Calculations on threefold-coordinated N adjacent to Nb in 3 nm HfO₂ on 1 nm SiO₂ with DFT-PBEsol yield an equivalent oxide thickness (EOT) of 1.68 nm.